Q: What does GGA-PBEsol give for RhPt8Al2 (001) (C2/m) (11.8 Å slab)?
A: The density of states within about 0.2 eV of the Fermi level is 0.886 states/eV per atom.

Q: What does EAM (force field) give for FeCo2Pt3Ni2 (110) (P4mm) (9.4 Å slab)?
A: The surface energy is 2.4 J/m2.

Task: estimate the GGA-PBEsol result for BeCd2O3 (110) (Cmc21) (5.0 Å slab).
Answer: electron affinity 4.3 eV

Q: What does HSE give for SrMg2InSn (I4mm) (remark: doubtful: it includes the strain energy of another functional's geometry)?
A: The energy of formation is -0.4 eV/atom.

Q: What does optPBE-vdW give for Pt3Cu (R-3m)?
A: The density of states within about 0.2 eV of the Fermi level is 1.216 states/eV per atom and the mean Fermi velocity is 3.995 10⁵ m/s.

Task: estimate the r²SCAN+rVV10 result for MoFeCo3 (P1).
Answer: density of states within about 0.4 eV of the Fermi level 0.846 states/eV per atom, spin polarisation near the Fermi level -38.67 % and largest spin moment on one atom 2.865 μB

Task: estimate the HSE result for BaAg2In2 (100) (P4/nmm) (4.8 Å slab) (remark: doubtful: it includes the strain energy of another functional's geometry).
Answer: surface energy 0.6 J/m2

Q: What does r²SCAN give for ScZr2Au6 (100) (C2/m) (6.5 Å slab)?
A: The density of states within about 0.2 eV of the Fermi level is 0.647 states/eV per atom.

Q: What does GAM give for Ti2NbPt3 (Imma)?
A: The density of states within about 0.4 eV of the Fermi level is 0.909 states/eV per atom and the largest spin moment on one atom is 0.000 μB.

Task: estimate the r²SCAN+D3(BJ)-ATM result for Y4Ag2InGa (R-3m).
Answer: volume 24 Å³/atom

Task: estimate the GGA-PBEsol result for ScCoCuSn (F-43m).
Answer: density of states within about 0.4 eV of the Fermi level 0.714 states/eV per atom

Task: estimate the HSE result for Ag4Zn2Ga5 (110) (C2/m) (8.7 Å slab).
Answer: calculated band gap 0.0 eV

Q: What does PET-OMat-S (machine-learned potential) give for VMn2As (Fm-3m)?
A: The bulk modulus is 228 GPa.

Task: estimate the HSE result for a neutral Br vacancy in Cd3AsCl2Br (Pm) (28-atom cell, from the pure elements) (remark: doubtful: it includes the strain energy of another functional's geometry).
Answer: defect formation energy 3.5 eV

Task: estimate the r²SCAN+D4 result for InGa3PAs3 (R3m).
Answer: volume 23 Å³/atom

Q: What does HSE give for Ni5Ge (C2/m)?
A: The density of states within about 0.2 eV of the Fermi level is 0.287 states/eV per atom, the spin polarisation near the Fermi level is -16.44 % and the largest spin moment on one atom is 0.832 μB.

Q: What does GGA-PBEsol give for CoNiCu2 (P3m1)?
A: The longitudinal speed of sound in a polycrystal is 5.636 km/s, the transverse speed of sound in a polycrystal is 2.874 km/s and the elastic Debye temperature is 433.1 K.

Q: What does GGA-PBEsol give for a neutral vacant As site (Va_As) in Sc3As2Te (P63/mmc) (pure-element reservoirs, 48-atom supercell)?
A: The defect formation energy is 3.8 eV.

Q: What does r²SCAN give for P substituting for O in a sheet of OsTlOCl4 (1 in 4)?
A: The density of states within about 0.4 eV of the Fermi level is 0.436 states/eV per atom.

Q: What does HSE give for a neutral S antisite on the W site (S_W) (6-fold site) in a sheet of WSTe (pure-element reservoirs, 36-atom supercell)?
A: The defect formation energy is 5.3 eV.

Q: What does r²SCAN give for W at the Sn position (W_Sn) in SrSnO3 (Imma) (1 of 6 replaced) (remark: doubtful: differences from other cells or methods may come from unequal k-meshes, smearings or other settings)?
A: The largest spin moment on one atom is 1.032 μB.

Q: What does HSE give for a neutral vacant As site (Va_As) in LaCu4AsP2 (P4/nmm) (cell size N_atoms = 32)?
A: The density of states within about 0.4 eV of the Fermi level is 0.134 states/eV per atom.

Q: What does HSE give for K2AsHF6 (P1)?
A: The calculated widest gap near the Fermi level is 6.577 eV and the calculated gap between filled and empty levels is 6.577 eV.

Q: What does SevenNet-0 (machine-learned potential) give for Zr5ScFe4Cu2 (I4/mmm)?
A: The energy of formation is -0.2 eV/atom.